crystal, symmetry, case, theory, remark, result
Si, Fd-3m, "interstitial Zr at the Frank partial of interstitial type, Burgers vector 1/3⟨111⟩, line along ⟨110⟩, fault plane (111), core structure: 5/7 ring, with every atom fourfold, one defect per 15.4 Å of line", r²SCAN, -, "nearest-neighbor distance of Zr in bulk, q = +1 2.52 Å; Lowdin charge of Zr, bulk defect in charge state +1 0.15 e; m_Hirshfeld(Zr) in the bulk, q = +1 0.88 Bohr magnetons"
Zr_i in amorphous HfO₂, -, "charge state +1, ground-state site in each structural model, averaged over models", r²SCAN, this method missed its lab check; a learned potential made the glass; charge or spin leaves the guest in some cells, distance between Zr and the closest atom 2.06 Å